First-principles data

compound; system; method; remark; result
InF3 (01-12); ligand transfer F* + SiCl2(CH3)2 → Cl* + SiFCl(CH3)2, which hands Cl to a top In atom (originally bonded to 6 F), simulation cell with a 1.17 nm² cross-section parallel to the surface; HSE06-D3(BJ)//r2SCAN+rVV10; r2SCAN+rVV10 missed its lab check on barriers; "activation energy from the adsorbed state 0.19 eV; transition-state energy relative to the separated reactants -0.30 eV; reverse barrier from the adsorbed products 0.95 eV; overall barrier including desorption (largest rise from any state to a later one) 0.43 eV"
Si(001)-(2×1) with all other surface sites capped by Br; reaction SiHCl3(g) → SiHCl2* + Cl* (dissociative adsorption) at the two atoms of one dimer (bare Si and bare Si), cell cross-section 2.36 nm² parallel to the surface; HSE06-D3(BJ)//r2SCAN+rVV10; r2SCAN+rVV10 missed its lab check on barriers; "activation energy from the adsorbed state 0.27 eV; transition-state energy relative to the separated reactants -0.51 eV; reverse activation energy 1.69 eV; overall energy barrier (largest rise from any state to a later one) 0.27 eV"
Si0.5Ge0.5(100)-(2×1) slab with one H adsorbed on each atom of the surface dimers; reaction Ge-H* + HfCl4 → Ge-HfCl3* + HCl, cell footprint 1.22 nm²; optB88-vdW//r2SCAN+rVV10; "r2SCAN+rVV10 missed its lab check on barriers; one random arrangement of the alloy"; "activation barrier from the adsorbed state 1.43 eV; transition-state energy relative to the separated reactants 0.83 eV"
Si3N4 (amorphous, 4.3 F and 4.3 NH per nm² of surface); reaction MoCl5 → MoCl4* + Cl* (opening one of the surface's Si-N bonds), cell footprint 1.16 nm²; optB88-vdW//r2SCAN+rVV10; "r2SCAN+rVV10 missed its lab check on barriers; its edge-sharing tetrahedra may be unusually reactive; one patch of a glass that a learned potential made; the slab has a lower form"; "activation barrier from the adsorbed state 0.50 eV; transition-state energy relative to the separated reactants -0.53 eV"